crystal; space group; functional; remark; electron mean free path at 295 K, as ρλ over the phonon-limited resistivity (along a) [nm]; electron mean free path at 295 K, as ρλ over the phonon-limited resistivity (along b) [nm]; electron mean free path at 295 K, as ρλ over the phonon-limited resistivity (along c) [nm]; current-weighted electron mean free path at 295 K (along a) [nm]; current-weighted electron mean free path at 295 K (along b) [nm]; current-weighted electron mean free path at 295 K (along c) [nm]
Al6Re; Cmcm; RPBE + Boltzmann transport; the same calculation in r2SCAN missed its lab check; 5.95; 6.14; 4.93; 6.64; 7.03; 5.80